Computed values

We ran r2SCAN meta-GGA on a carbon dopant on a silicon site in alpha-quartz SiO2 (charge 0, C2 symmetry, local vibrational mode: the highest of 6, in a phonon gap) (remark: its lab check passed, but had no case like this) and found that its harmonic wavenumber is 1028 cm-1 and its harmonic wavenumber (¹³C in place of ¹²C at the defect's C) is 1011 cm-1.
We ran r²SCAN+rVV10 on the band of the Ge-N stretch of NH2 bonded to Ge (mixed with the wag of NH2 bonded to Ge; the higher in wavenumber of 2 such; one mode per cell) at the reacting site after the step NH3(g) → NH2* + H* (at the two atoms of one dimer (bare Ge and bare Ge)) on Si(001)-2×1 with adsorbed H on all spectator sites (cell area 2.4 nm²) (remark: the product may have lower forms) and found that its harmonic wavenumber is 669 cm-1 and its harmonic wavenumber with D in place of H is 601 cm-1.